Computed values

When Hf₄InTe₈ (R-3m) is calculated with SCAN+rVV10, the density of states within about 0.4 eV of the Fermi energy is 0.336 states/eV per atom.
When a neutral Hf vacancy (next to 6 Hf, 4 Ir and 4 Zn) in Hf4IrZn3 (Pmmm) (32-atom cell) is calculated with r²SCAN, the mean outward displacement of first-shell atoms from the defect site is -0.013 angstrom and the maximum host-atom displacement is 0.361 angstrom.
When a bromine substitutional on selenium (Br_Se) (next to 3 Ag and 1 Cr) in SrAgCrSe₃ (P2₁/m) (8.33% Br) is calculated with r²SCAN, the theoretical largest Eg near the Fermi energy is 0.323 eV and the theoretical occupied-unoccupied gap is 0.114 eV.
We ran SCAN on Si substituting for As (site 2 of 4) in Mn4As6S3 (R3m) (1 in 12) and found that its density of states within about 0.4 eV of the Fermi energy is 0.437 states/eV per atom.
When a sodium substitutional on strontium (Na_Sr) in antiferrodistortive strontium titanium trioxide (1 in 8) is calculated with N12 (remark: doubtful: the moment doesn't fit the electron count, so bands are partly filled on this k-mesh), the net spin magnetic moment per cell is 0.574 Bohr magnetons and the maximum site-projected spin moment is 0.032 Bohr magnetons.
We ran HSE on a chromium substitutional on tungsten (Cr_W) in C14 Be₂W (P6₃/mmc) (1 in 12) (remark: doubtful: it includes the strain energy of another functional's geometry) and found that its ΔE_sub is 1.47 eV.
When a 2D slab of MnSn₂O₂Cl₂ (C2/m) (2 layers) is calculated with HSE (remark: not the ground state), the magnetic moment is 0.71 μB per atom.
We ran GGA-PBEsol on a fluorine substitutional on oxygen (F_O) in Ba₂RuFeO₆ (Fm-3m) (1 in 24) (remark: not the ground state; doubtful) and found that its unit-cell edge length a is 7.956 angstrom, its mean distance between the dopant and its 2 nearest neighbours is 2.143 angstrom and its lattice volume change on a per-atom basis is 0.708 %.
We ran HSE06+D3 on a 2D slab of Bi₂Sb₂S₃Te₃ (P2/m) (2 layers) and found that its mean NN distance is 2.760 angstrom, its thickness t measured between outermost atomic centres is 18.00 angstrom and its average interlayer spacing is 10.31 angstrom.
When the (101) surface of Ca4AlSn3 (I4/mcm) (10.6 Å film) is calculated with HSE, the ionization potential is 3.49 eV.
When Rb₂In₃ (I4/mmm) is calculated with r²SCAN, the mean atomic volume is 38.2 Å^3/atom.
When Cs₃RbNa₂As₂ (11-20) (P3m1) (13.5 Å film) is calculated with HSE, the theoretical minimum vertical band gap is 0.470 eV.
When TiRh₂Co (C2/m) is calculated with BLYP, the magnetic moment is 0.00 μB per atom.
We ran r2SCAN+SOC on a neutral Ir interstitial in CaTi2Ir2 (I4/mmm) (25-atom cell) and found that its density of states within about 0.4 eV of the Fermi energy is 0.572 states/eV per atom.
When a neutral rhodium-on-aluminum antisite (Rh_Al) (next to 8 Rh) in Rh₃CuAl₄ (Pmmm) (32-atom cell) is calculated with GGA-PBEsol, the density of states within about 0.4 eV of the Fermi energy is 0.451 states/eV per atom.
We ran r²SCAN on a lithium substitutional on magnesium (Li_Mg) in Ca₂MgS₃ (P-3m1) (1 in 4) and found that its ΔE_sub is 2.28 eV.